Compound & Case & Theory & Remark & Mean N–Si bond distance between adsorbate and surface [Å] & Mean Bader (QTAIM) charge of a molecule's largest adsorbed fragment [e] & Change in the cell's dipole moment from the uninhibited surface (positive if its positive end points outward) [e Å] \\
\hline
amorphous Si$_{3}$N$_{4}$ slab terminated by F (4.3 per nm²) and NH (4.3 per nm²) & full inhibitor layer of aniline (bound by aniline → C6H6N* + H*, opening a bond of the surface), in-plane cell area 1.16 nm², areal density of 3.4 molecules/nm² & r2SCAN+rVV10 & one patch of a glass that a learned potential made; some protons have moved; the slab has a lower form; this layer may not form & 1.73 & -0.99 & 0.38 \\